Simulation summary

With r²SCAN, we obtain for Pd₉Sb₃Y₂ (C2/c) a Vzz(Y) of -1.93 ×10²¹ V/m² and a (Vxx − Vyy)/Vzz at the Y site of 0.98.

Calculations on Ag₃CsSe₅Tb₂ (Cmcm) with r²SCAN+rVV10 yield a B0 of 49 GPa.

With r²SCAN, we obtain for TiFeNiPt (Pmmm) a cell volume per atom of 13.1 Å³/atom.

Calculations on BiLaSr (P4/nmm) with r²SCAN+rVV10 yield an enthalpy of formation of -0.92 eV per atom.

Calculations on K2AgYbCl6 (R-3m) with r²SCAN+rVV10 yield a m* of holes parallel to the (001) plane of 0.98 m₀ and a hole effective mass along c of 1.3 m₀.

Calculations on cobaltaustinite (AsCaCoHO₅) with r²SCAN+U yield an electron effective mass me* along the a direction of 0.49 m₀, an effective electron mass in the c direction of 0.51 m₀ and an electron m* (∥ b) of 0.56 m₀.

With HSE, we obtain for CoAu2F8 (P21/c) a calculated electronic band gap of 2.89 eV.

Calculations on As₂Ba₂Sc (Ibam) with r²SCAN+rVV10 yield a NN Sc–As separation of 2.68 Å and a NN Ba–As separation of 3.29 Å.